Compound; Space group; Case; Theory; Remark; Result
YPdNiIn(110) surface; F-43m, cubic; t_film = 9.3 Å; DFT (PBEsol); -; near-Fermi-level density of states (DOS, window half-width ≈ 0.2 eV) 0.621 states/eV per atom
LaPdGa; P-6m2, hexagonal; -; MACE-MPA-0 (machine-learned potential); -; E_f -0.84 eV atom⁻¹
Cu2HgSiSSe3; Cm; -; DFT (PBEsol); without LO-TO splitting; highest optical phonon frequency at Γ 454 1/cm
Ba4Zn2N2AsP; Pm; -; AM05; -; theoretical E_g 0.75 eV
Li2CuSbS4; Pc; -; HSE12; -; theoretical E_g 2.42 eV
Sr5Bi2O2; P4/mmm, tetragonal; -; SevenNet-0 (machine-learned potential); -; E_f -1.73 eV atom⁻¹
orthorhombic copper germanate; -; B_Ge, 1 of 8 replaced; r2SCAN+rVV10; "not the ground state; doubtful: it includes the strain energy of another functional's geometry"; energy of substitution -0.44 eV
Ti2Rh6B; Fm-3m, cubic; -; HSE06 hybrid DFT; -; near-Fermi-level density of states (DOS, window half-width ≈ 0.2 eV) 0.442 states/eV per atom
Tl2HgSe2; P21/c, monoclinic; Se_Hg⁰, supercell of 30 atoms; HSE06 hybrid DFT; -; "theoretical largest energy gap near the Fermi level 0.868 eV; theoretical gap between the highest occupied and lowest unoccupied levels 0.000 eV"
Sn3Si5C3Ge5; Pm, monoclinic; -; BEEF-vdW; -; near-Fermi-level density of states (DOS, window half-width ≈ 0.4 eV) 0.084 states/eV per atom
strontium mononitride (SrN); C2/m, monoclinic; (001) slab, t_film = 6.6 Å; r2SCAN meta-GGA; -; surface formation energy 0.57 J m⁻²
K3OBr(100) surface; P4/mbm, tetragonal; t_film = 10.9 Å; HSE06 hybrid DFT; -; theoretical minimum direct band gap 1.563 eV